First-principles data

Calculations on an O atom (bonded to 3 In and 1 Zn; 3.23 Å from the defect) at an O vacancy (charge +2; the missing O was bonded to 2 In and 1 Zn; nearest metals In at 2.2 Å, In at 2.4 Å, Zn at 2.6 Å, Zn at 3.7 Å and Zn at 3.7 Å) in amorphous InGaZnO4 with a low mass density of 5.53 g cm⁻³ with DFT (r2SCAN) (remark: not checked against measurements; a learned potential made the glass; without the cell's charged background, about 0.2 eV higher per unit of positive charge; with the core hole its sign may differ) yield an initial-state contribution to the O 1s binding energy shift from the average over O atoms in the defect-free film of -0.03 eV and an initial-state O 1s core-level binding energy shift relative to the same atom in the defect-free structure of 0.17 eV.